DFT results

Compound	Symmetry	Theory	E$_f$ [eV/atom]
AlPt$_6$Y	P4/mmm	DFT-r2SCAN	-0.88
Cs2LaAcO4	P2/m	DFT-r2SCAN	-2.76
SrPd5	P6/mmm	DFT-r2SCAN	-0.38
Au$_3$Ag$_{12}$Pd	P4/mmm	DFT-r2SCAN	-0.06
V$_2$Cd$_2$CuO$_8$	P$\bar{1}$	r2SCAN+U	-1.87
BiMgCsPo$_3$	P2$_1$/m	r2SCAN+rVV10	-0.66
C$_8$H$_7$NO$_4$	P2$_1$/c	r2SCAN+rVV10	-0.26
V$_3$AsTe$_3$	P6$_3$/m	DFT-r2SCAN	-0.56
TlCs$_2$SbBr$_6$	P2$_1$/c	r2SCAN+rVV10	-1.32
UIn$_2$HgI$_6$	P1	r2SCAN+U	-0.74
InPd$_{12}$Mn$_3$	P4/mmm	DFT-r2SCAN	-0.39
Ba$_3$Sb$_4$	Fdd2	r2SCAN+rVV10	-1.10
ZrY$_2$Cs$_2$Se$_6$	C2/m	r2SCAN+rVV10	-1.93
Y2Pt3Al9	C2/c	DFT-r2SCAN	-0.91
VBi$_3$Na$_4$Se$_8$	R$\bar{3}$m	r2SCAN+rVV10	-0.90
PdAgF$_5$	Immm	DFT-r2SCAN	-1.42
ordered YIn$_{0.75}$Ga$_{0.25}$	Pmm2	DFT-r2SCAN	-0.64
AgPdF6	Cc	DFT-r2SCAN	-1.41
V$_4$SiC$_3$	P6$_3$/mmc	DFT-r2SCAN	-0.56
La3RhGa	C2/m	DFT-r2SCAN	-0.57
RhY$_3$Ge$_3$	C2/m	DFT-r2SCAN	-1.01
Pd$_2$CuRb$_3$F$_9$	C2/m	r2SCAN+U	-2.23
MgLaCa$_2$	I4/mmm	DFT-r2SCAN	-0.04
Cs$_2$CrN$_5$O$_{15}$	P3$_2$21	r2SCAN+U	-0.94